Computed values

r²SCAN on HSE06 geometries gives an interstitial Cu atom (Cu(i)) in α-quartz silica (charge 0, spin 1/2, about C2 symmetry, nucleus: O with 2 Si at 1.60 to 1.64 Å, 3.56 Å from the atom with the most spin, mean of 2 alike) (remark: this charge is never the stable one) an eQV_zz/h at the ¹⁷O nucleus of -5.21 MHz and a site spin magnetisation (Voronoi-cell integration) of 0.011 electrons.

r²SCAN on HSE06 geometries predicts that an O–O defect pair (O(i)–O(i)) in HfZrO4 (HZO) in Pc, no. 7 (polar orthorhombic phase, Hf and Zr in alternate (001) planes, charge -1, spin 1/2, about C1 symmetry, nucleus: O with 1 Zr at 2.06 Å and 2 Hf at 2.07 to 2.18 Å, 2.55 Å from the atom with the most spin) (remark: this charge is never the stable one) has an eQV_zz/h at the ¹⁷O nucleus of 1.59 MHz and a site spin magnetisation (Voronoi-cell integration) of 0.030 electrons.

r²SCAN on HSE06 geometries gives an interstitial N atom (N(i)) in wurtzite zinc oxide (charge +2, spin 1/2, about Cs symmetry, nucleus: O with 4 Zn at 1.93 to 1.98 Å, 4.17 Å from the atom with the most spin, mean of 2 alike) (remark: this charge is never the stable one; the sign means little, as η is near 1) an eQV_zz/h at the ¹⁷O nucleus of -0.35 MHz.

DD-PBE0 on HSE06 geometries gives a vacancy of Si in HfSiO4 in I41/amd (charge -1, spin 1/2, about C1 symmetry, nucleus: O with 1 Si at 1.63 Å and 2 Hf at 2.14 to 2.22 Å, 2.65 Å from the atom with the most spin) (remark: the sign means little, as η is near 1) an eQV_zz/h at the ¹⁷O nucleus of -2.59 MHz.

r²SCAN on HSE06 geometries gives interstitial O next to interstitial O in 4H-SiC in P63mc (4H polytype, charge +1, spin 1/2, about Cs symmetry, nucleus: O with 1 C at 1.39 Å and 2 Si at 1.70 to 1.71 Å, part of the defect, 1.39 Å from the atom with the most spin) (remark: this charge is never the stable one) an eQV_zz/h at the ¹⁷O nucleus of 9.28 MHz and a site spin magnetisation (Voronoi-cell integration) of 0.038 electrons.

r²SCAN on HSE06 geometries gives an interstitial C atom (C(i)) in α-alumina in R-3c, no. 167 (charge +3, spin 1/2, about C1 symmetry, nucleus: O with 4 Al at 1.86 to 1.98 Å, 2.44 Å from the atom with the most spin) (remark: a lower, rearranged state exists) an eQV_zz/h at the ¹⁷O nucleus of 2.55 MHz and a site spin magnetisation (Voronoi-cell integration) of 0.039 electrons.

r²SCAN on HSE06 geometries predicts that a vacancy of Ti in rutile TiO2 in P42/mnm (charge -3, spin 1/2, about C1 symmetry, nucleus: O with 3 Ti at 1.89 to 2.06 Å, 2.83 Å from the atom with the most spin) (remark: this charge is never the stable one) has an eQV_zz/h at the ¹⁷O nucleus of 1.51 MHz and a site spin magnetisation (Voronoi-cell integration) of 0.026 electrons.

PBEsol on HSE06 geometries gives a vacancy–F defect pair (V(Ga)–F(O)) in beta-gallium oxide in C2/m, no. 12 (charge 0, spin 1, on the Ga site with 4 O at a mean 1.84 Å and the O site with 3 Ga at a mean 1.91 Å, about C1 symmetry, nucleus: O with 3 Ga at 1.87 to 2.01 Å, 3.18 Å from the atom with the most spin) (remark: the sign means little, as η is near 1) an eQV_zz/h at the ¹⁷O nucleus of -4.07 MHz.

r²SCAN on HSE06 geometries predicts that Ru on Hf's site in monoclinic HfO2 in P21/c (charge -3, spin 1/2, about C1 symmetry, nucleus: O with 3 Hf at 2.04 to 2.15 Å, 3.13 Å from the atom with the most spin) (remark: this charge is never the stable one) has an eQV_zz/h at the ¹⁷O nucleus of 0.78 MHz and a site spin magnetisation (Voronoi-cell integration) of 0.022 electrons.

r²SCAN on HSE06 geometries gives a missing La atom (V(La)) in hexagonal lanthanum oxide (charge -2, spin 1/2, about Cs symmetry, nucleus: O with 4 La at 2.36 to 2.55 Å and 1 O at 2.41 Å, part of the defect, 2.41 Å from the atom with the most spin) (remark: this charge is never the stable one; the state is in doubt) an eQV_zz/h at the ¹⁷O nucleus of -5.39 MHz and a site spin magnetisation (Voronoi-cell integration) of 0.307 electrons.

r²SCAN on HSE06 geometries predicts that Co on In's site in bixbyite In2O3 in Ia-3 (charge 0, spin 2, on the In site with 6 O at a mean 2.18 Å, about S6 symmetry, nucleus: O with 1 Co at 2.06 Å and 3 In at 2.16 to 2.23 Å, 2.06 Å from the atom with the most spin, mean of 6 alike) (remark: the sign means little, as η is near 1) has an eQV_zz/h at the ¹⁷O nucleus of 1.62 MHz.

r²SCAN on HSE06 geometries predicts that interstitial F next to interstitial H in monoclinic ZrO2 in P21/c (charge -1, spin 1/2, about C1 symmetry, nucleus: O with 4 Zr at 2.15 to 2.28 Å, 2.17 Å from the atom with the most spin) (remark: this charge is never the stable one) has an eQV_zz/h at the ¹⁷O nucleus of 0.35 MHz and a site spin magnetisation (Voronoi-cell integration) of 0.063 electrons.

r²SCAN on HSE06 geometries predicts that a H–H defect pair (H(i)–H(i)) in MgO (magnesium oxide) in Fm-3m, no. 225 (charge -1, spin 1/2, about D2h symmetry, nucleus: O with 4 Mg at 1.90 to 2.04 Å and 2 H at 2.02 Å, 2.02 Å from the atom with the most spin, mean of 2 alike) (remark: this charge is never the stable one) has an eQV_zz/h at the ¹⁷O nucleus of 3.13 MHz and a site spin magnetisation (Voronoi-cell integration) of 0.033 electrons.

r²SCAN on HSE06 geometries predicts that a Mg-on-Sn substitution (Mg(Sn)) in cassiterite (tin dioxide) (charge 0, spin 1, about C2v symmetry, nucleus: O with 2 Sn at 2.03 Å and 1 Mg at 2.07 Å, 2.89 Å from the atom with the most spin, mean of 2 alike) has an eQV_zz/h at the ¹⁷O nucleus of 4.83 MHz and a site spin magnetisation (Voronoi-cell integration) of 0.073 electrons.

HSE06 gives a vacancy–N defect pair (V(In)–N(O)) in InGaZnO4 (IGZO) in P2/m, no. 10 (Ga and Zn ordered in rows, charge 0, spin 1, on the In site with 6 O at a mean 2.19 Å and the O site with 1 Ga and 3 In at a mean 2.15 Å, about C1 symmetry, nucleus: O with 2 Ga at 1.87 to 2.19 Å and 2 Zn at 1.95 to 1.97 Å, 3.06 Å from the atom with the most spin) (remark: the sign means little, as η is near 1) an eQV_zz/h at the ¹⁷O nucleus of 2.60 MHz and a quadrupolar asymmetry parameter ηQ of 0.94.

PBEsol on HSE06 geometries predicts that a vacancy of Y in cubic Y2O3 in Ia-3 (charge +1, spin 1, on the Y site with 6 O at a mean 2.28 Å, about C1 symmetry, nucleus: O with 3 Y at 2.15 to 2.23 Å, 3.14 Å from the atom with the most spin) (remark: the state is in doubt; the sign means little, as η is near 1) has an eQV_zz/h at the ¹⁷O nucleus of 1.59 MHz.